Q: What does PBE give for cubic barium titanium oxide (lattice fixed to that of PbTiO3)?
A: The computed lowest direct band-gap energy E_dir is 1.947 eV.
As measured, unstrained BaTiO3 (Pm-3m) has a band gap of 3.41 eV (thermal gap from high-temperature equilibrium conductivity (above 600 C), conductivity minimum vs PO2).